Simulation summary

According to r2SCAN+D3(BJ), monoclinic GaN4 (space group C2/m) has a ΔE_f of 0.52 eV per atom.
According to DFT-PBEsol, cubic ZnNi3S4 (space group P-43m) has a cell volume per atom of 15.7 Å³ per atom.
At the r2SCAN+D3(BJ) level, monoclinic Ni2Se3S (space group C2/m) (42% unlike-species pairs, C2/m ordering) shows an electronic DOS in a window of about ±0.4 eV centered on the Fermi energy of 0.450 states/eV per atom.
According to DFT-r2SCAN, rhombohedral InAlSb2 (space group R3m) (+2% biaxial strain in (0001), no Poisson relaxation) has a calculated band gap of 0.63 eV.
According to DFT-r2SCAN, Pb2RuTaO6 (space group P4/mmm) (+2% biaxial strain in the (110) plane, other dimensions held) has a magnetic moment of 0.10 μB per atom.
According to revM06, PoSe2 (space group R-3m) has a calculated band gap of 1.97 eV.
According to PET-OMat-S (machine-learned potential), orthorhombic FeRu4CoAl6 (space group Amm2) (remark: not the ground state) has a cell volume per atom of 13.1 Å³ per atom.
At the mBJ level, orthorhombic B7N3P3As (space group Imm2) shows a calculated band gap of 0.98 eV.
At the HSE06+D3(BJ) level, trigonal ZrI2 (space group P-3m1) (remark: doubtful: it includes the strain energy of another functional's geometry) shows an E − E(R3m) of 156.7 meV/atom.
According to BEEF-vdW, BiSb5Te9 (space group P3m1) (remark: doubtful: the gap is so narrow that the bands may be inverted) has a m_e* of 0.11 m₀.
At the PET-OMat-S (machine-learned potential) level, tetragonal MgMnSe2 (space group P-4m2) ((001) plane strained biaxially by +1%) shows a strain energy of 0.562 meV/atom and a half-trace of the in-plane stress tensor (compression negative) of 0.334 GPa.
According to PET-MAD-S 1.6+D3(BJ) (machine-learned potential), monoclinic BiSb3As4S4 (space group Cm) has a cell volume per atom of 24.6 Å³ per atom.
At the SCAN level, tetragonal Sc2PdGa2 (space group P4/mbm) (remark: doubtful: it includes the strain energy of another functional's geometry) shows a ΔE_f of -0.87 eV per atom.
According to DFT-r2SCAN, tetragonal Ca2AlGaN2 (space group P4mm) has a reflectance R at λ = 589 nm of 19.41 %, a n(589 nm) of 2.191, a k (589 nm) of 0.833, a n(193 nm) of 1.522 and a k (193 nm) of 1.337.
At the RS-DDH level, trigonal Sr3Al3Si2SbO14 (space group P321) ((0001) plane strained biaxially by +0.75%) shows a calculated E_g^dir of 7.463 eV.
According to TM, MgAuSb (space group F-43m) (-2% biaxial strain in the (001) plane) has an electronic DOS in a window of about ±0.2 eV centered on the Fermi energy of 0.163 states/eV per atom, an average Fermi velocity of 6.470 10⁵ m/s, a strain energy of 4.525 meV/atom and a half-trace of the in-plane stress tensor (compression negative) of -1.677 GPa.
At the DFT-r2SCAN level, trigonal Mo2SnS6 (space group P-3m1) shows a calculated band gap of 0.00 eV.
According to PET-OMat-S (machine-learned potential), tetragonal MgCu5Sn (space group P4/mmm) has a ΔE_f of 0.05 eV per atom.
At the r2SCAN+rVV10 level, trigonal In3GaN3Sb (space group P3m1) (+1.5% uniaxial deformation along [0001], cell otherwise fixed) shows a mean nearest-neighbour distance of 2.165 Å, a shortest N nearest-neighbour distance of 1.925 Å and a longest N bond length in the first coordination shell of 2.214 Å.
According to PET-MAD-S 1.6 (machine-learned potential), K3RbMgP2 (space group R3m) has a bulk modulus B of 17 GPa.
According to DFT-HSE06, orthorhombic MnFeCo3Ni3 (space group Cmmm) (remark: doubtful: it includes the strain energy of another functional's geometry) has an energy relative to the ordered C2/m structure of 2.233 meV/atom.
At the DFT-PBEsol level, cubic Mn6FeInO2 (space group Fm-3m) ((001) plane strained biaxially by -1.2%) shows a cell volume per atom of 11.9 Å³ per atom.
According to DFT-r2SCAN, CdZn4S2Se3 (space group Imm2) (-2% biaxial strain in the (100) plane) has a hole conductivity effective mass (directional harmonic mean) of 0.331 m₀, a strain energy of 6.956 meV/atom and a half-trace of the in-plane stress tensor (compression negative) of -2.489 GPa.
At the TM level, tetragonal TaCo4Al3 (space group I4/mmm) shows a cell volume per atom of 12.1 Å³ per atom.
According to mTASK, triclinic C14H16Cl2N2O6 (space group P-1) (pressure: 8 GPa) has a calculated band gap of 1.94 eV.
At the vdW-DF-cx level, Ba2PdO3 (space group Immm) shows an electronic DOS in a window of about ±0.2 eV centered on the Fermi energy of 0.152 states/eV per atom.
According to DFT-r2SCAN, rhombohedral Pb4STe3 (space group R-3m) ((0001) plane strained biaxially by -1.5%) has an a of 4.455 Å, a unit cell dimension c of 89.86 Å, a ρ of 8.024 g/cm^3, a mean nearest-neighbour distance of 3.168 Å, a shortest Te nearest-neighbour distance of 3.231 Å and a longest Te bond length in the first coordination shell of 3.242 Å.
At the mBEEF level, ε1-Cu3Ge (space group Pmmn) shows an electronic DOS in a window of about ±0.4 eV centered on the Fermi energy of 0.256 states/eV per atom.
At the HSE12s level, a 2D sheet of WMoO6 (+0.8% in-plane biaxial strain) shows a m_e* of 0.58 m₀.
At the PBEsol+SOC level, tetragonal Pd2AgGe (space group P4/mmm) shows an electronic DOS in a window of about ±0.2 eV centered on the Fermi energy of 0.574 states/eV per atom and an average Fermi velocity of 4.866 10⁵ m/s.
According to MACE-MPA-0 (machine-learned potential), orthorhombic Sc2Zn5Pb (space group Amm2) (remark: doubtful: it relaxed to a cell whose proportions differ from the given one's by over 8%) has a cell volume per atom of 18.5 Å³ per atom.
At the AM05 level, Mn2CSb (space group P63/mmc) shows a ΔE_f of 0.11 eV per atom.